{"compound": "Ba2InNbO6", "space_group": "P4/mmm, No. 123", "method": "DFT (r2SCAN)", "magnitude of e²qQ/h at the In site [MHz]": 352, "maximum indium nuclear quadrupole resonance (NQR) frequency [MHz]": 58.6, "Vzz(Nb) [×10²¹ V/m²]": -19.3, "Nb-site field-gradient asymmetry parameter": 0.00, "magnitude of e²qQ/h at the Nb site [MHz]": 149, "maximum niobium nuclear quadrupole resonance (NQR) frequency [MHz]": 24.8}
{"compound": "La3NTe3", "space_group": "C2/m, No. 12", "method": "r²SCAN+rVV10", "effective mass of electrons [m_0]": 0.74}
{"compound": "Y2Cu3GaAl4", "space_group": "P-4m2", "method": "DFT (r2SCAN)", "(ρλ)_max (worst transport axis) [×10⁻¹⁶ Ω m²]": 20.0}
{"compound": "CsKThBr6", "space_group": "P-31c", "method": "r²SCAN + SOC", "spin-orbit-induced spin splitting in the valence band [meV]": 0.00, "coefficient α of the SOC-induced valence-band spin splitting [eV Å]": 0.00, "spin splitting of the conduction band [meV]": 0.00, "coefficient α of the linear-in-k spin splitting in the conduction band [eV Å]": 0.00}